Computed values

r²SCAN+rVV10 predicts that BaCo$_2$Ge$_2$ (I4/mmm, tetragonal) has a density of states within about 0.4 eV of the Fermi level of 0.450 states/eV per atom.

GGA-PBEsol predicts that a Mn substitutional on Co (MnCo) (next to 4 Sc and 4 Zr) in Sc$_2$ZrCo$_3$ (P-3m1, trigonal) (substituted fraction x = 1/18) (remark: doubtful) has a density of states within about 0.4 eV of the Fermi level of 0.645 states/eV per atom and a net spin moment of the cell of 5.285 μB.

r²SCAN predicts that a neutral Sn vacancy (site 2 of 3) in Ba2MnPt3Sn4 (P-4m2) (30-atom cell) has a density of states within about 0.4 eV of the Fermi level of 0.534 states/eV per atom, a spin polarisation near the Fermi level of 1.45 %, a net spin moment of the cell of 11.75 μB and a largest spin moment on one atom of 4.187 μB.

MS1 gives a Zr substitutional on Y (ZrY) in ThSi2-type YSi$_2$ (I4$_1$/amd, tetragonal) (substituted fraction x = 1/10) a density of states within about 0.4 eV of the Fermi level of 0.371 states/eV per atom.

optB88-vdW gives a Si substitutional on Bi (SiBi) in GeBiTe$_3$ (P2$_1$/m, monoclinic) (25% Si doping) a density of states within about 0.4 eV of the Fermi level of 0.615 states/eV per atom.

HISS gives a Be substitutional on Si (BeSi) in α-FeSi$_2$ (substituted fraction x = 1/16) a density of states within about 0.4 eV of the Fermi level of 0.116 states/eV per atom.

rSCAN gives a neutral vacancy on the Pd sublattice (VPd) (site 4 of 5) in NbPd$_{12}$Sn$_3$ (P4/mmm, tetragonal) (32-atom host supercell) a density of states within about 0.4 eV of the Fermi level of 0.388 states/eV per atom.

HSE06+D3(BJ) gives an As substitutional on Se ($\mathrm{As_{Se}}$) (site 4 of 5) in Mo$_3$VS$_3$Se$_5$ (P3m1, trigonal) (substituted fraction x = 1/15) a density of states within about 0.4 eV of the Fermi level of 0.168 states/eV per atom and a largest spin moment on one atom of 1.181 μB.

r²SCAN+SOC gives an Y substitutional on Zr (YZr) in ZrIr$_2$In (P4/mmm, tetragonal) (substituted fraction x = 1/8) a density of states within about 0.4 eV of the Fermi level of 0.355 states/eV per atom.

r²SCAN predicts that ScHfIrCo (F-43m) has a density of states within about 0.4 eV of the Fermi level of 0.338 states/eV per atom, a spin polarisation near the Fermi level of 63.86 % and a largest spin moment on one atom of 1.482 μB.

GGA-PBEsol predicts that neutral Pt on the Rh site (PtRh) in Ru$_2$RhPt (P4mm, tetragonal) (32-atom host supercell) has a density of states within about 0.4 eV of the Fermi level of 1.033 states/eV per atom.

GAM predicts that Au16Cu15Mo (I4/mmm) has a density of states within about 0.4 eV of the Fermi level of 0.382 states/eV per atom.

LDA gives AuCuGe$_4$P$_4$ (P2/c, monoclinic) a density of states within about 0.4 eV of the Fermi level of 0.314 states/eV per atom.

BEEF-vdW predicts that Nb2Ni2GeSi (P4mm) has a density of states within about 0.4 eV of the Fermi level of 0.723 states/eV per atom.

GFN1-xTB (tight binding) gives an As substitutional on C (AsC) (site 4 of 7) in GeSi$_7$C$_7$Sn (R3m, rhombohedral) (3.57% As doping) a density of states within about 0.4 eV of the Fermi level of 0.082 states/eV per atom.

vdW-DF-cx gives a neutral vacancy on the Au sublattice (VAu) (next to 6 Ba and 1 Pd) in Ba$_6$PdAu$_2$Ag (R3, rhombohedral) (30-atom host supercell) a density of states within about 0.4 eV of the Fermi level of 0.596 states/eV per atom.